{"compound": "10 µm of 4H-C, doped to 1e16 cm⁻³", "method": "PBE bands corrected to HSE06 with PBE electron-phonon scattering, in energy-diffusion and device equations", "VBR [V]": 1910}
{"compound": "10 um, 1E16/cm3 doped 3C-GaN drift region", "method": "VASP (PBE)", "VBR [V]": 567, "critical breakdown field [MV/cm]": 1.46, "log10 tunneling leakage at breakdown [A/cm²]": -4.02, "electron drift velocity vn at electrical breakdown [10⁷ cm/s]": 1.18, "impact ionisation threshold for holes [eV]": 2.93}
{"compound": "AlAs with a thickness of 1.05 µm and a doping concentration of 1 × 10¹⁵ cm⁻³", "method": "VASP (mBJ)", "VBR [V]": 52.8, "impact ionisation threshold for electrons [eV]": 3.51, "electron drift velocity vn at electrical breakdown [10⁷ cm/s]": 0.631}